Calculated properties

AlCu6Ti5 [Immm] was studied in PBEsol, where its enthalpy of formation equals -0.13 eV per atom.
Within TM, SnBr2O3S2 [P3121] (remark: doubtful: it includes the strain energy of another functional's geometry) is found to have an enthalpy of formation of -0.76 eV per atom.
GaIn6Sr2 [P-3m1] was studied in r2SCAN+SOC, where its enthalpy of formation equals -0.41 eV per atom.
Within SevenNet-0+D3(BJ) (machine-learned potential), As4SO7 [P-1] is found to have an enthalpy of formation of -1.02 eV per atom.
Within vdW-DF, Hf3TiS6Se2 [C2/m] (remark: doubtful: it includes the strain energy of another functional's geometry) is found to have an enthalpy of formation of -1.63 eV per atom.
RuCrV6 [P4/mmm] was studied in r2SCAN, where its enthalpy of formation equals -0.16 eV per atom.
Within PBEsol, FrK2AgAu2Sb2 [C2/m] is found to have an enthalpy of formation of -0.39 eV per atom.
Within PET-OMAD-S (machine-learned potential), Cd3Hg2Se5 [Imm2] is found to have an enthalpy of formation of -0.42 eV per atom.